First-principles data

When Sr2Pt6BP in R-3m, #166 is calculated with r²SCAN, the ε′(633 nm) is -3.2 and the imaginary permittivity ε″ at 633 nm is 18.
We ran r²SCAN+rVV10 on Y4GaGeTe2 in P2/m, #10 (remark: metallic, and in good metals electrons carry most of the heat) and found that its bulk modulus divided by modulus of rigidity is 2.36, its longitudinal sound velocity is 4.18 km s⁻¹, its shear sound velocity is 2.18 km s⁻¹, its Debye sound velocity vD is 2.44 km s⁻¹, its Debye temperature (ΘD) is 241 K and its κ_min is 0.52 W m⁻¹ K⁻¹.
When AgCuP2O6 in C2/c, #15 is calculated with r²SCAN, the electron band mass is 0.64 m_e.
When Mg2InOsO6 in R3 is calculated with HSE06, the calculated min. direct gap is 2.61 eV.
When Nb2Ni3Ge in P63/mmc is calculated with r²SCAN, the Nb 4d partial density of states at the Fermi level per eV per Nb atom is 0.75, the Ni 3d partial density of states at the Fermi level per eV per Ni atom is 0.36, the Ge 4s partial density of states at the Fermi level per eV per Ge atom is 0.022 and the Ge 4p partial density of states at the Fermi level per eV per Ge atom is 0.15.
When ordered NaBr0.5Cl0.5 in R-3m, #166 is calculated with HSE06, the calculated band-gap energy is 5.53 eV.
When Rb2CoTe2 in Ibam, #72 is calculated with r²SCAN+rVV10, the Te 5p electron count per atom (filled states) is 5.1 and the barycentre of the filled part of the Te 5p band referenced to the valence band edge Ev is -1.61 eV.
When CaMgInSn in Pmmm is calculated with r²SCAN, the nearest-neighbour Ca–Sn distance is 3.24 Å and the nearest-neighbour Mg–In distance is 3.24 Å.